tetragonal CuSnO₂ (P4mm, #99), biaxially strained by -2.4% in the (001) plane by r2SCAN+D3(BJ) (remark: doubtful) -> density of states within about 0.2 eV of the Fermi level 0.227 states/eV per atom
AgCu2AuSn2 (I4mm), at 1.5 GPa by PBEsol -> density of states within about 0.2 eV of the Fermi level 0.309 states/eV per atom
rhombohedral Mg₂Pt₃Zn (R-3m, #166) by PBE -> density of states within about 0.2 eV of the Fermi level 0.416 states/eV per atom
CoAl (Pm-3m), on the lattice of RuAl by PBEsol -> density of states within about 0.2 eV of the Fermi level 0.584 states/eV per atom, mean Fermi velocity 2.716 10⁵ m/s, largest spin moment on one atom 0.000 μB
orthorhombic AuAlH₄ (Cmmm, #65), same cell size and shape as AuGaH₄ by PBE -> density of states within about 0.2 eV of the Fermi level 0.015 states/eV per atom
NbVS2Se2 (P3m1), at 1.5 GPa by optB86b-vdW -> density of states within about 0.2 eV of the Fermi level 0.654 states/eV per atom, spin polarisation near the Fermi level -8.24 %, largest spin moment on one atom 0.773 μB
tetragonal Nb₂TiN₃ (I4/mmm, #139), same cell size and shape as Hf₂TiN₃ by PBEsol -> density of states within about 0.2 eV of the Fermi level 0.503 states/eV per atom, Drude plasma energy (mean over directions) 8.471 eV, Drude plasma energy (in the basal plane) 9.068 eV, Drude plasma energy (along c) 7.128 eV, resistivity times mean free path, ρλ (mean over directions) 5.416 10⁻¹⁶ Ω m², resistivity times mean free path, ρλ (in the basal plane) 4.820 10⁻¹⁶ Ω m²
orthorhombic CoCuSi₂ (Pmn2₁, #31), biaxially strained by -1.5% in the (100) plane by PBEsol -> density of states within about 0.2 eV of the Fermi level 0.358 states/eV per atom